Computed values

| Compound | Symmetry | Case | Method | Remark | Result |
|---|---|---|---|---|---|
| Ag | Fm-3m | freestanding 4.03 nm thick membrane with (111) surface orientation, made, 17 monolayers | r²SCAN | this method missed its lab check on elements' work functions | work function 4.36 eV |
| rearranged form of bare C54-TiSi2(001), after adsorbing 3.8 Cl per nm² | - | in-plane supercell area: 1.57 nm2 | RPBE//r2SCAN+rVV10 | a rebuilt layer, which a real surface needn't reach | work function 5.31 eV; Δφ vs. the unmodified surface 1.01 eV |
| Pt grown pseudomorphically on clean WC(0001) with W termination | - | 1 ML | r2SCAN+rVV10 | - | work function 4.89 eV; min. distance, first deposited layer to substrate tungsten atoms 2.67 Å; Bader atomic charge averaged over the first layer -0.51 e; magnitude of the topmost atomic layer's Hirshfeld magnetic moment per atom (spin only) 0.29 μB; top-layer εd relative to EF -2.97 eV |
| CoSi2 | Fm-3m | free-standing 1.23 nm thick (111) film, 12 atomic layers, both faces Si-terminated and cut 0.77 Å above the next Co layer, with 8.2 Cl atoms/nm² adsorbed in an ordered layer on the top face | RPBE on rescaled r2SCAN geometries | this method missed its lab check on elements' work functions | WF (avg. of top and bottom faces) 5.31 eV |
| an adlayer of atomic Nb on Si-terminated NbSi2(10-12) | - | 1.53 nm² cell | rev-vdW-DF2 | the surface itself rearranges; lies above a mixture of thinner and denser layers in rev-vdW-DF2; may be far too high, as forms that rebuild the surface were set aside | work function at a coverage of 14.3 per nm² 3.98 eV; mean Bader partial charge summed over each adsorbate, at 14.3 adsorbates per square nanometer 0.29 e |
| adlayer of Me-amd on Ni/Si-terminated NiSi(010) (axes b < a < c) | - | 1.73 nm² cell, Me-amd: N,N'-dimethylacetamidinate | rev-vdW-DF2 | a forced packing, past saturation | work function at a coverage of 4.0 per nm² 1.90 eV; mean Bader partial charge summed over each adsorbate, at 4.0 adsorbates per square nanometer -0.92 e |
| NO* on Mo(111) | - | periodic surface cell of 1.2 square nanometres | rev-vdW-DF2 | the surface itself rearranges | work function at a coverage of 15.8 per nm² 6.03 eV; mean Bader partial charge summed over each adsorbate, at 15.8 adsorbates per square nanometer -0.94 e |
| atomic I adlayer on Si-terminated HfSi(210) (b < c < a) | - | periodic surface cell of 1.07 square nanometres | rev-vdW-DF2 | at best metastable in rev-vdW-DF2 | work function at a coverage of 8.4 per nm² 4.96 eV; mean Bader partial charge summed over each adsorbate, at 8.4 adsorbates per square nanometer -0.39 e |
| Cu | Fm-3m | freestanding 1.39 nm thick membrane with (110) surface orientation, made, 11 monolayers | PBEsol on rescaled r2SCAN geometries | this method missed its lab check on elements' work functions | work function 4.41 eV |
| Au | Fm-3m | freestanding 0.44 nm thick membrane with (110) surface orientation, made, 3 monolayers | r²SCAN | this method missed its lab check on elements' work functions | work function 5.17 eV |
| one cesium atom on free-standing graphene with a six-atom hole (one ring) whose 6 rim atoms each carry one fluorine atom | - | landing site, 72 atoms in the sheet supercell | r2SCAN+rVV10 | - | WF, atom side 2.71 eV |
| atomic Al adlayer on Ru(0001) | - | periodic surface cell of 1.02 square nanometres | rev-vdW-DF2 | - | work function at a coverage of 13.8 per nm² 4.55 eV; mean Bader partial charge summed over each adsorbate, at 13.8 adsorbates per square nanometer 0.72 e; work function at a coverage of 15.7 per nm² 4.43 eV; mean Bader partial charge summed over each adsorbate, at 15.7 adsorbates per square nanometer 0.69 e |